Computed values

SnSb6Te10 (No. 166)
functional: r2SCAN+rVV10
number of electrons in occupied 5s states per Sn atom: 1.9
tin 5s band centre (filled states only, valence band top at zero): -6.37 eV
number of electrons in occupied 5p states per Sn atom: 2.0
number of electrons in occupied 5s states per Sb atom: 1.9
antimony 5s band centre (filled states only, valence band top at zero): -9.24 eV
number of electrons in occupied 5p states per Sb atom: 2.8

Cu12GaGe3 (No. 123)
functional: DFT (r2SCAN)
number of electrons in occupied 4s states per Ge atom: 1.6
centroid of the occupied Ge 4s PDOS (EF = 0): -9.11 eV
number of electrons in occupied 4p states per Ge atom: 3.4
centroid of the occupied Ge 4p PDOS (EF = 0): -4.29 eV

Cr3Pd12Ga (P4/mmm)
functional: DFT (r2SCAN)
number of electrons in occupied 4p states per Ga atom: 2.0
centroid of the occupied Ga 4p PDOS (EF = 0): -3.96 eV

TiCo6Al (P4/mmm)
functional: DFT (r2SCAN)
number of electrons in occupied 3d states per Ti atom: 3.0
centroid of the occupied Ti 3d PDOS (EF = 0): -2.72 eV
number of electrons in occupied 3d states per Co atom: 7.8
centroid of the occupied Co 3d PDOS (EF = 0): -2.65 eV
number of electrons in occupied 3p states per Al atom: 2.6
centroid of the occupied Al 3p PDOS (EF = 0): -4.43 eV

Mn3Cr2Te8 (No. 164)
functional: r2SCAN+rVV10
number of electrons in occupied 5p states per Te atom: 4.5
centroid of the occupied Te 5p PDOS (EF = 0): -2.91 eV

UFeGeN (No. 129)
functional: DFT (r2SCAN)
number of electrons in occupied 4s states per Ge atom: 1.4
centroid of the occupied Ge 4s PDOS (EF = 0): -8.84 eV
number of electrons in occupied 4p states per Ge atom: 3.0
centroid of the occupied Ge 4p PDOS (EF = 0): -2.78 eV
number of electrons in occupied 2p states per N atom: 3.6
centroid of the occupied N 2p PDOS (EF = 0): -4.03 eV

Ba2Mg5Zn5 (Pmmm)
functional: DFT (r2SCAN)
number of electrons in occupied 5p states per Ba atom: 6.0
centroid of the occupied Ba 5p PDOS (EF = 0): -13.70 eV
number of electrons in occupied 3d states per Zn atom: 10
centroid of the occupied Zn 3d PDOS (EF = 0): -7.39 eV

Hf3Co2Ir (Cmmm)
functional: DFT (r2SCAN)
number of electrons in occupied 5d states per Hf atom: 3.1
centroid of the occupied Hf 5d PDOS (EF = 0): -2.90 eV
number of electrons in occupied 3d states per Co atom: 7.7
centroid of the occupied Co 3d PDOS (EF = 0): -2.59 eV
number of electrons in occupied 5d states per Ir atom: 7.9
centroid of the occupied Ir 5d PDOS (EF = 0): -3.78 eV

TaRh5Zn4 (No. 123)
functional: DFT (r2SCAN)
number of electrons in occupied 5d states per Ta atom: 3.8
centroid of the occupied Ta 5d PDOS (EF = 0): -4.01 eV
number of electrons in occupied 4d states per Rh atom: 8.6
centroid of the occupied Rh 4d PDOS (EF = 0): -2.56 eV
number of electrons in occupied 3d states per Zn atom: 10
centroid of the occupied Zn 3d PDOS (EF = 0): -6.94 eV

La4Ru2Au (Cc)
functional: DFT (r2SCAN)
number of electrons in occupied 5d states per Au atom: 9.6
centroid of the occupied Au 5d PDOS (EF = 0): -4.96 eV

NaAgRhF6 (No. 102)
functional: DFT (r2SCAN)
number of electrons in occupied 4d states per Ag atom: 9.7
centroid of the occupied Ag 4d PDOS (EF = 0): -1.75 eV
number of electrons in occupied 4d states per Rh atom: 6.8
centroid of the occupied Rh 4d PDOS (EF = 0): -2.92 eV
number of electrons in occupied 2p states per F atom: 5.6
centroid of the occupied F 2p PDOS (EF = 0): -4.31 eV

Mg2Ru2Ge (No. 127)
functional: DFT (r2SCAN)
number of electrons in occupied 4d states per Ru atom: 7.8
centroid of the occupied Ru 4d PDOS (EF = 0): -2.21 eV
number of electrons in occupied 4s states per Ge atom: 1.4
centroid of the occupied Ge 4s PDOS (EF = 0): -9.31 eV
number of electrons in occupied 4p states per Ge atom: 3.0
centroid of the occupied Ge 4p PDOS (EF = 0): -3.69 eV